| Crystal | System | Theory | Remark | Result |
|---|---|---|---|---|
| bare Mo(110) | MoCl5 adsorbed on a full inhibitor layer of iodoethane (bound by EtI → C2H5* + I*; 2.6 per nm²), less one molecule per cell,, 1.54 nm² cell | transition-state theory on rev-vdW-DF2//r2SCAN+rVV10 | not checked against measurements; the inhibitors move aside, over an unknown barrier; with estimated vibrations | activation energy of non-dissociative desorption at 400 °C (Arrhenius) 4.51 eV; log10 of the rate constant for non-dissociative desorption in s⁻¹ at 250 °C -25.5; log10 of the rate constant for non-dissociative desorption in s⁻¹ at 400 °C -15.7; log10 of the rate constant for non-dissociative desorption in s⁻¹ at 550 °C -9.6 |
| hydroxylated SiO2(101) in the α-cristobalite phase with 4.9 single (Q³) silanol sites per nm² | tricarbonyl(trimethylenemethane)ruthenium adsorbed on a full inhibitor layer of (dimethylamino)trimethylsilane (bound by SiMe3(NMe2) + H* → SiC3H9* + C2H7N; 2.5 per nm²), less one molecule per cell,, 1.63 nm² cell | transition-state theory on optB88-vdW//r2SCAN+rVV10 | not checked against measurements; with estimated vibrations | activation energy of non-dissociative desorption at 250 °C (Arrhenius) 0.83 eV; log10 of the rate constant for non-dissociative desorption in s⁻¹ at 150 °C 7.6; log10 of the rate constant for non-dissociative desorption in s⁻¹ at 250 °C 9.5; log10 of the rate constant for non-dissociative desorption in s⁻¹ at 350 °C 10.8 |
| Cu2O(100) with 5.6 bridging OH per nm² (a model of copper's native oxide), carrying the product of O-H* + Ru(EtCp)(NC4H4) → O-Ru(EtCp)* + pyrrole | H2 adsorbed, 1.43 nm² cell | transition-state theory on r2SCAN+rVV10 | not checked against measurements; the precursor's own reaction is doubtful | activation energy of non-dissociative desorption at 250 °C (Arrhenius) 0.03 eV; log₁₀ of the Arrhenius prefactor for desorption of the intact molecule, in s⁻¹, at 250 °C 13.2; log10 of the rate constant for non-dissociative desorption in s⁻¹ at 150 °C 12.8; log10 of the rate constant for non-dissociative desorption in s⁻¹ at 250 °C 12.9; log10 of the rate constant for non-dissociative desorption in s⁻¹ at 350 °C 12.9; log10 of the rate constant for non-dissociative desorption in s⁻¹ at 450 °C 12.9 |
| clean C54-TiSi2(001) | MoCl5 adsorbed on a full inhibitor layer of bis(dimethylamino)dimethylsilane (bound by SiMe2(NMe2)2 → SiC4H12N* + C2H6N*; 1.3 per nm²), 1.57 nm² cell | transition-state theory on optB88-vdW//r2SCAN+rVV10 | not checked against measurements; the inhibitors move aside, over an unknown barrier; the slab has a lower form; with estimated vibrations | activation energy of non-dissociative desorption at 400 °C (Arrhenius) 5.40 eV; log10 of the rate constant for non-dissociative desorption in s⁻¹ at 250 °C -32.7; log10 of the rate constant for non-dissociative desorption in s⁻¹ at 400 °C -21.1; log10 of the rate constant for non-dissociative desorption in s⁻¹ at 550 °C -13.7 |
| amorphous MoO3 with 4.1 OH/nm² (model of the native oxide on Mo) | H2O adsorbed on a full inhibitor layer of butanethiol (bound by BuSH + OH* → C4H9S* + H2O; 4.1 per nm²), 1.46 nm² cell | transition-state theory on HSE06-D3(BJ)//r2SCAN+rVV10 | r2SCAN+rVV10 missed its lab check on layers' densities and losses; one patch of a glass that a learned potential made | activation energy of non-dissociative desorption at 250 °C (Arrhenius) 0.66 eV; log10 of the rate constant for non-dissociative desorption in s⁻¹ at 150 °C 7.9; log10 of the rate constant for non-dissociative desorption in s⁻¹ at 250 °C 9.4; log10 of the rate constant for non-dissociative desorption in s⁻¹ at 350 °C 10.4; log10 of the rate constant for non-dissociative desorption in s⁻¹ at 450 °C 11.1 |
| uncovered cubic TaN(100) in a distorted form | MoO2Cl2 adsorbed on a full inhibitor layer of bis(dimethylamino)dimethylsilane (bound by SiMe2(NMe2)2 → SiC4H12N* + C2H6N*; 1.3 per nm²), less one molecule per cell,, 1.54 nm² cell | transition-state theory on rev-vdW-DF2//r2SCAN+rVV10 | not checked against measurements; its electronic state is in doubt; the ideal slab's distortion is peculiar to this cell; with estimated vibrations | activation energy of non-dissociative desorption at 400 °C (Arrhenius) 5.88 eV; log10 of the rate constant for non-dissociative desorption in s⁻¹ at 250 °C -36.9; log10 of the rate constant for non-dissociative desorption in s⁻¹ at 400 °C -24.2; log10 of the rate constant for non-dissociative desorption in s⁻¹ at 550 °C -16.2 |
| bare (100) face of TiN | tricarbonyl(trimethylenemethane)ruthenium adsorbed on a full inhibitor layer of 1,3-dimethylimidazol-2-ylidene (bound by IMe → C5H7N2* + ½ H2; 3.4 per nm²), 1.78 nm² cell | transition-state theory on r2SCAN+rVV10 | not checked against measurements; its electronic state is in doubt; with estimated vibrations | activation energy of non-dissociative desorption at 250 °C (Arrhenius) 0.61 eV; log₁₀ of the Arrhenius prefactor for desorption of the intact molecule, in s⁻¹, at 250 °C 17.6; log10 of the rate constant for non-dissociative desorption in s⁻¹ at 150 °C 10.3; log10 of the rate constant for non-dissociative desorption in s⁻¹ at 250 °C 11.7; log10 of the rate constant for non-dissociative desorption in s⁻¹ at 350 °C 12.6 |
| La2O3(0001) (hexagonal, hydroxylated, 10.0 OH/nm²) | tricarbonyl(trimethylenemethane)ruthenium adsorbed on a full inhibitor layer of butanethiol (bound by BuSH + OH* → C4H9S* + H2O; 5.8 per nm²), less one molecule per cell,, 1.20 nm² cell | transition-state theory on ωB97M-V//r2SCAN+rVV10 | not checked against measurements; the slab has a lower form; the surface has many forms, and lower ones may exist; with estimated vibrations | activation energy of non-dissociative desorption at 250 °C (Arrhenius) 0.58 eV; log10 of the rate constant for non-dissociative desorption in s⁻¹ at 150 °C 10.7; log10 of the rate constant for non-dissociative desorption in s⁻¹ at 250 °C 12.0; log10 of the rate constant for non-dissociative desorption in s⁻¹ at 350 °C 12.9 |